C10H9Cl2HgN3 (P-1) | r²SCAN+rVV10 | elastic constant (C11): 14.0 GPa | elastic constant (C12): 13.0 GPa | elastic constant (C13): 13.4 GPa | elastic constant (C22): 36.3 GPa | elastic constant (C23): 9.7 GPa | elastic constant (C33): 19.9 GPa
WMo (P4/nmm) | r²SCAN | elastic constant (C11): 480 GPa | elastic constant (C12): 228 GPa | elastic constant (C13): 178 GPa | elastic constant (C33): 535 GPa | elastic constant (C44): 124 GPa | elastic constant (C66): 172 GPa